Simulation summary

| crystal | symmetry | experiment | theory | result |
|---|---|---|---|---|
| Ba3AlAs3 | Cmce | density 4.87 g/cm³ (orthorhombic, 200 K, from X-ray cell) | r2SCAN+rVV10 | shear modulus 19.9 GPa; Young modulus 51.6 GPa; Poisson's coefficient ν 0.29; crystallographic density D_x 4.86 g/cm³; modulus of hydrostatic compression 41.5 GPa; universal elastic anisotropy (A_U) 0.47 |
| K2CdBrCl3 | Immm | - | r2SCAN+rVV10 | main component V_zz of the EFG tensor at K -1.17 ×10²¹ V/m²; η_Q(K) 0.26; K quadrupolar coupling constant C_Q (absolute value) 1.70 MHz; highest nuclear quadrupole resonance frequency of potassium 0.860 MHz; main component V_zz of the EFG tensor at Cd -4.81 ×10²¹ V/m²; η_Q(Cd) 0.27 |
| Sr2MgCu3As4 | P-4m2 | - | r2SCAN | unscreened plasma frequency 4.35 eV; v_F,rms 9.76 ×10⁵ m/s; product of resistivity and mean free path 28.8 ×10⁻¹⁶ Ω m²; plasma frequency along the direction where it is lowest 0.59 eV; max. plasma freq. 5.32 eV; product of bulk resistivity and mean free path (ρ_0λ) along the optimal axis 19.5 ×10⁻¹⁶ Ω m² |
| CaIrCu | Imma | - | r2SCAN | imaginary part of the interband dielectric function at 0.5 eV 47; imaginary part of the interband dielectric function at 0.75 eV 36; imaginary part of the interband dielectric function at 1 eV 32; imaginary part of the interband dielectric function at 1.25 eV 26; imaginary part of the interband dielectric function at 1.5 eV 23; imaginary part of the interband dielectric function at 2 eV 19 |
| C10H9F2N3O | P-1 | - | r2SCAN+rVV10 shifted to the HSE06 gap | refractive index n at 16° from [100] (λ = 589 nm) 1.49; index of refraction at 589 nm along a principal axis tilted 38° from b 1.82; n(589 nm) at 34° from c 1.94 |
| URuAl | P-62m | - | r2SCAN | density of states at the Fermi energy 1.03 per eV per atom |
| Ba2VH6 | Fm-3m | - | r2SCAN | DOS effective mass m_d* of the conduction band 1.6 mₑ; effective conduction band density of states (300 K) 5.1e+19 per cm³; splitting between the lowest CB and the next like-spin CB 0.00 eV; m_h* 10 mₑ; hole DOS effective mass 12 mₑ; effective density of states for holes at T = 300 K 1.1e+21 per cm³ |
| La4In3Sn | I4/mmm | - | r2SCAN | ρλ along the worst axis 31.0 ×10⁻¹⁶ Ω m² |
| Y2W2O9 | Pbcn | - | HSE06 | theoretical direct gap E_g^dir 3.88 eV; theoretical band gap in the presence of spin-orbit coupling 3.71 eV; theoretical minimum vertical band gap in the presence of SOC 3.85 eV |
| UTiNb2O10 | Fddd | - | r2SCAN | mean net atomic charge of U from Bader analysis 3.06 e; mean net atomic charge of Ti from Bader analysis 2.42 e; mean net atomic charge of Nb from Bader analysis 2.86 e; mean net atomic charge of O from Bader analysis -1.12 e |
| La3Pd2CuIn3 | P-62m | - | r2SCAN | imaginary part of the interband dielectric function at 3 eV 11; imaginary part of the interband dielectric function at 5 eV 7.4 |
| LuMn2Si2 | I4/mmm | - | r2SCAN | unscreened plasma frequency 3.45 eV; v_F,rms 4.35 ×10⁵ m/s; product of resistivity and mean free path 18.3 ×10⁻¹⁶ Ω m²; plasma frequency along the direction where it is lowest 3.32 eV; max. plasma freq. 3.71 eV; product of bulk resistivity and mean free path (ρ_0λ) along the optimal axis 16.8 ×10⁻¹⁶ Ω m² |